Calculated properties

Compound; Space group; Theory; Result
NiPd5Cd2; I4/mmm; PBEsol; cell volume per atom 15.0 Å3/atom
Bi2Sb4Se9; P-1; r²SCAN+D3(BJ); "cell parameter a 7.044 Å; unit-cell parameter b 7.045 Å; lattice constant c 9.978 Å; crystal density 6.436 g cm⁻³; average nearest-neighbour interatomic distance 2.824 Å"